Calculated properties

We ran SCAN on a two-dimensional structure of MoNbS₆Ti (remark: doubtful: the cell and its end members may not have kept one structure) and found that its energy of mixing from Ti2MoS6 and Nb2MoS6 as such sheets is 14.87 meV/atom.